Fr₂LiInCl₆ in Fm-3m, Si substituting for In (SiIn), 1 in 4 by r2SCAN → total spin magnetic moment of the cell 1 Bohr magnetons, maximum site-projected spin moment 0.367 Bohr magnetons
NaZr2TiF11 in C2/m by HSE06+SOC → calculated widest band gap in the vicinity of the Fermi level 6.652 eV, calculated HOMO-LUMO gap 1.436 eV, maximum site-projected spin moment 1.671 Bohr magnetons, largest orbital moment magnitude on any atom 0.085 Bohr magnetons
CsCdTlCl6 in P312, (11-20) surface, 13.6 Å film by HSE06 → E_vac − E_VBM 8.18 eV
Ag₃SiTe₄ in Pmn2₁, (110) facet, 11.3 Å film by r2SCAN+SOC → vacuum work function 5.21 eV
La₃Ru₂Cu₄ in C2/m, (110) facet, 7.8 Å film by r2SCAN → near-Fermi-level density of states (DOS, window half-width ≈ 0.2 eV) 0.412 states/eV per atom
MgPd₂As in Cmcm, (001) facet, 10.8 Å film by r2SCAN → vacuum work function 3.95 eV
Sr₂MgAg in P4/mmm, (110) facet, 5.5 Å film by r2SCAN → nearest-neighbor distance averaged over all atoms 3.204 Å, z_max − z_min of the slab's atomic positions 3.144 Å, minimum nearest-neighbour distance 3.161 Å
CaAu₂In in Fm-3m, Hg substituting for Au (HgAu), 1 in 16 by PBEsol → substitution energy 0.26 eV
Hf2MnIr in P4/mmm, (110) surface, 9.0 Å film by PBEsol → vacuum work function 4.29 eV
TiAgCuAl₉ in P4mm, neutral Al-site vacancy (VAl) (next to 2 Ag, 8 Al and 2 Cu), 24-atom cell by LDA → near-Fermi-level density of states (DOS, window half-width ≈ 0.4 eV) 0.425 states/eV per atom
ordered Mg₀.₅Zn₀.₅GaAlO₄ in Imm2 by LAK (remark: doubtful: it includes the strain energy of another functional's geometry) → enthalpy of mixing ΔH_mix from the Imma end members ZnGaAlO₄ and MgGaAlO₄ -1.123 meV/atom
Y₃CuGa₂Al₃ in P-62m, (10-10) facet, 6.0 Å film by r2SCAN → near-Fermi-level density of states (DOS, window half-width ≈ 0.2 eV) 0.775 states/eV per atom
WFePt₂ in I4/mmm, (100) facet, 5.7 Å film by vdW-DF-C09 → near-Fermi-level density of states (DOS, window half-width ≈ 0.2 eV) 1.026 states/eV per atom, spin polarization near the Fermi level -21.19 %, maximum site-projected spin moment 2.906 Bohr magnetons
Ba₂Au₄Ga₃Sb in C222, La substituting for Ba (LaBa), 1 in 6 by LDA → near-Fermi-level density of states (DOS, window half-width ≈ 0.4 eV) 0.511 states/eV per atom
Nb4GaGe in P4/mcc, (101) surface, 8.0 Å film by optB88-vdW (remark: doubtful: it includes the strain energy of another functional's geometry) → γ_surf 2.13 J/m2
Sc₂InN₃ in C2/c, (010) facet, 4.8 Å film by HISS → electron affinity (EA) 3.81 eV